DFT results

compound	space group	system	method	volume [Å³ per atom]
Ga2AlPAs2	I-4m2	-0.75% uniaxial strain along [100]	DFT (PBEsol)	21.8